Simulation summary

| Formula | Space group | Theory | Result |
|---|---|---|---|
| orthorhombic Au$_{2}$Cu$_{2}$In$_{3}$Sn | Pmm2 | SevenNet-0 (machine-learned potential) | compression modulus 65 GPa |
| cubic LaAlO$_{3}$ | Pm$\bar{3}$m | PBE+D3 | aggregate shear-wave velocity V$_{S}$ 4.612 km/s; elastic Debye temperature θ$_{D}$ 683.2 K |